When SnTa2O6 (#15) is calculated with r²SCAN+D3(BJ), the formation energy is -2.76 eV per atom. We ran DFT (r2SCAN) on Al3NiCo4 (#65) (remark: doubtful: it includes the strain energy of another functional's geometry) and found that its formation energy is -0.37 eV per atom. When Sn2In4Au3 (#119) is calculated with hybrid DFT (HSE06) (remark: doubtful: it includes the strain energy of another functional's geometry), the formation energy is -0.21 eV per atom. When SnInMg2Ba8 (#139) is calculated with DFT-PBEsol, the formation energy is -0.23 eV per atom. We ran PET-OMat-S (machine-learned potential) on Ni4Ru8VTi3 (#139) and found that its formation energy is -0.26 eV per atom. We ran hybrid DFT (HSE06) on SrTaIr (P4/nmm) (remark: doubtful: it includes the strain energy of another functional's geometry) and found that its formation energy is -0.44 eV per atom. When Ni2Pd5Co3 (#156) is calculated with WC (remark: doubtful: it includes the strain energy of another functional's geometry), the formation energy is 0.08 eV per atom. We ran r²SCAN+SOC on Mo3WTa (#107) (remark: doubtful: it includes the strain energy of another functional's geometry) and found that its formation energy is -0.12 eV per atom. When Ni6Pd2Fe (#12) is calculated with hybrid DFT (HSE06) (remark: doubtful: it includes the strain energy of another functional's geometry), the formation energy is -0.18 eV per atom. We ran BLYP on InAgMg2Se4 (#8) (remark: doubtful: it includes the strain energy of another functional's geometry) and found that its formation energy is -0.93 eV per atom. We ran DFT (LDA) on SnNiCuAg (#11) (remark: doubtful: it includes the strain energy of another functional's geometry) and found that its formation energy is 0.03 eV per atom. We ran DFT-PBEsol on SrPdIn3Ga (Cm) and found that its formation energy is -0.49 eV per atom. We ran hybrid DFT (HSE06) on BiInSe2 (#160) and found that its formation energy is -0.37 eV per atom. When Ti3C (#71) is calculated with hybrid DFT (HSE06) (remark: doubtful: it includes the strain energy of another functional's geometry), the formation energy is -0.53 eV per atom. We ran DFT-PBEsol on CuNaRbSb (#11) and found that its formation energy is -0.26 eV per atom. We ran PET-OMAD-S (machine-learned potential) on Sc8As2SeS5 (#71) and found that its formation energy is -1.85 eV per atom. When Sc2SeSTe (#8) is calculated with RPA@r²SCAN, the formation energy is -1.76 eV per atom. When Y2LaMg5 (#139) is calculated with DFT (r2SCAN), the formation energy is -0.12 eV per atom. We ran DFT (LDA) on Ge2TeSe2S4 (C2/m) (remark: doubtful: it includes the strain energy of another functional's geometry) and found that its formation energy is -0.17 eV per atom. When Y4Ba3O9 (#146) is calculated with SCAN (remark: doubtful: it includes the strain energy of another functional's geometry), the formation energy is -3.56 eV per atom. We ran PBEsol+D3(BJ) on SrKBrI2 (#63) (remark: doubtful: it includes the strain energy of another functional's geometry) and found that its formation energy is -2.08 eV per atom. We ran hybrid DFT (HSE06) on Ga2Ni4ZrLa (#187) and found that its formation energy is -0.54 eV per atom. We ran MS0 on NiBaSb (#198) (remark: doubtful: it includes the strain energy of another functional's geometry) and found that its formation energy is -0.64 eV per atom. We ran SCAN on SnAlTi6C2 (#225) (remark: doubtful: it includes the strain energy of another functional's geometry) and found that its formation energy is -0.69 eV per atom.